Q: What does r2SCAN on r2SCAN+rVV10 geometries give for a surface Ru atom (bonded to 2 H and 9 Ru; level with the adsorbate-free surface's top heavy atom; one of 3 alike) beside reacted ZrCp(NMe2)3 (turned into C11H24N3Zr (with H from the slab, with no bond to the surface)) on Ru(0001) slab with H adatoms in threefold fcc sites at full monolayer coverage (coverage = 0.99/nm2) (remark: other products may be lower)?
A: The Bader charge of Ru (ground state) is 0.08 e and the Bader charge of Ru (with the core hole, counting its charge) is -0.22 e.